Computed values

monoclinic Sc3YO6 (space group P2_1/m), N(O) center by r2SCAN, against HSE06's band edges → donor level below the CBM 2.67 eV, defect acceptor level above the valence band edge 1.87 eV, energy separation between the deepest defect level and the nearest band edge 1.87 eV
orthorhombic Al6Sr2O11 (space group Pnnm), Na(i) center by a hydrogen-like model (on r2SCAN's band mass) (remark: a hydrogen-like estimate) → donor level below the CBM 0.05 eV, energy separation between the deepest defect level and the nearest band edge 0.05 eV
tetragonal GaIn3Sb4 (space group I-42m), Sb(i) center by a hydrogen-like model (on r2SCAN+rVV10's band mass) (remark: a hydrogen-like estimate) → donor level below the CBM 0.00 eV, energy separation between the deepest defect level and the nearest band edge 0.00 eV
PtN2 (space group Pa-3), W on Pt's site by r2SCAN, against HSE06's band edges → donor level below the CBM 1.86 eV, defect acceptor level above the valence band edge 1.08 eV, energy separation between the deepest defect level and the nearest band edge 1.08 eV
monoclinic SnCdAg2S4 (space group Pm), N(i) center by r2SCAN+rVV10, against HSE06's band edges → donor level below the CBM 0.26 eV, energy separation between the deepest defect level and the nearest band edge 0.16 eV
rhombohedral Bi2GeS4 (space group R-3m), C(i) center by r2SCAN+rVV10, against HSE06's band edges → donor level below the CBM 0.23 eV, defect acceptor level above the valence band edge 1.00 eV, energy separation between the deepest defect level and the nearest band edge 0.23 eV
rock-salt PbSe (space group Fm-3m), interstitial Zn by a hydrogen-like model (on r2SCAN+rVV10's band mass) (remark: a hydrogen-like estimate) → donor level below the CBM 0.00 eV, energy separation between the deepest defect level and the nearest band edge 0.00 eV
orthorhombic SnAl4O7 (space group Pmn2_1), Zn(i) center by r2SCAN, against HSE06's band edges → donor level below the CBM 1.49 eV, energy separation between the deepest defect level and the nearest band edge 2.22 eV
cassiterite (SnO2), Cr(Sn) center by r2SCAN, against HSE06's band edges → donor level below the CBM 1.68 eV, defect acceptor level above the valence band edge 2.20 eV, energy separation between the deepest defect level and the nearest band edge 1.15 eV
monoclinic Ti5BaO11 (space group P2_1/c), Al(Ti) center by r2SCAN, against HSE06's band edges → donor level below the CBM 3.19 eV, defect acceptor level above the valence band edge 1.10 eV, energy separation between the deepest defect level and the nearest band edge 1.10 eV
monoclinic Bi4Ba7O (space group C2/m), Mg(i) center by r2SCAN+rVV10, against HSE06's band edges → donor level below the CBM 0.45 eV, energy separation between the deepest defect level and the nearest band edge 0.57 eV
polar orthorhombic ZrO2, W(Zr) center by r2SCAN, against HSE06's band edges → donor level below the CBM 2.09 eV, defect acceptor level above the valence band edge 4.66 eV, energy separation between the deepest defect level and the nearest band edge 2.37 eV
cubic SnIn4Se4 (space group Pa-3), K(i) center by a hydrogen-like model (on r2SCAN's band mass) (remark: a hydrogen-like estimate) → donor level below the CBM 0.01 eV
tetragonal AlHg2AgS4 (space group I-42m), Va(Al) center by r2SCAN, against HSE06's band edges → donor level below the CBM 0.59 eV, defect acceptor level above the valence band edge 0.97 eV, energy separation between the deepest defect level and the nearest band edge 0.75 eV
Mg2TeSe (space group R3m), Cu on Mg's site by r2SCAN+rVV10, against HSE06's band edges → donor level below the CBM 2.50 eV, defect acceptor level above the valence band edge 1.12 eV, energy separation between the deepest defect level and the nearest band edge 1.12 eV
tetragonal TiZr3O8 (space group I-42m), Sb(Ti) center by r2SCAN, against HSE06's band edges → donor level below the CBM 1.32 eV, defect acceptor level above the valence band edge 3.81 eV, energy separation between the deepest defect level and the nearest band edge 1.32 eV, defect PL peak position 2.54 eV, classical carrier capture barrier ΔEb 1.58 eV
monoclinic SnSe5 (space group C2/m), Br(i) center by a hydrogen-like model (on r2SCAN+rVV10's band mass) (remark: a hydrogen-like estimate) → donor level below the CBM 0.00 eV, energy separation between the deepest defect level and the nearest band edge 0.03 eV
monoclinic V2Zn4O9 (space group P2_1), Rh(V) center by r2SCAN, against HSE06's band edges → donor level below the CBM 2.79 eV
monoclinic Dy2O3, C(i) center by r2SCAN, against HSE06's band edges (remark: 4f levels left out) → donor level below the CBM 2.24 eV, energy separation between the deepest defect level and the nearest band edge 2.64 eV
wurtzite AlN (space group P6_3mc), Ge(N) center by r2SCAN, against HSE06's band edges → donor level below the CBM 3.11 eV, defect acceptor level above the valence band edge 3.11 eV, energy separation between the deepest defect level and the nearest band edge 2.49 eV, defect PL peak position 2.43 eV, classical carrier capture barrier ΔEb 2.18 eV
monoclinic Cd2Si2As3P (space group C2), H(i) center by r2SCAN, against HSE06's band edges → donor level below the CBM 0.68 eV, energy separation between the deepest defect level and the nearest band edge 0.68 eV, defect acceptor level above the valence band edge 1.04 eV, ΔE_form(H_i, q = +1) at the VBM 0.73 eV
cubic AlIn7As8 (space group F-43m), Cr(Al) center by r2SCAN+rVV10, against HSE06's band edges → donor level below the CBM 0.55 eV, energy separation between the deepest defect level and the nearest band edge 0.14 eV
orthorhombic Ag3PS4 (space group Pmn2_1), Li(i) center by r2SCAN, against HSE06's band edges → donor level below the CBM 0.32 eV, defect acceptor level above the valence band edge 1.92 eV, energy separation between the deepest defect level and the nearest band edge 0.32 eV
guanajuatite (Bi2Se3), Cu(Bi) center by r2SCAN+rVV10, against HSE06's band edges → donor level below the CBM 0.89 eV, defect acceptor level above the valence band edge 0.64 eV, energy separation between the deepest defect level and the nearest band edge 0.65 eV, defect PL peak position 0.47 eV, classical carrier capture barrier ΔEb 0.30 eV